DFT results

* Sn4S7Te in No. 6, neutral sulfur-on-tin antisite defect (site 1 of 4), 24-atom cell: rVV10 electronic DOS in a window of about ±0.4 eV centered on the Fermi energy 0.200 states/eV per atom